{"formula": "amorphous HfO2 with 6.7 F per nm²", "case": "intact adsorbed SiMe3Cl, coverage 0.84 per nm²", "xc": "r2SCAN on r2SCAN+rVV10 geometries", "remark": "one small patch, and a learned potential made the glass; the surface is metastable, as it has a lower form", "shift of the vacuum level by the adsorbate (relative to the adsorbate-free surface) [eV]": -0.84}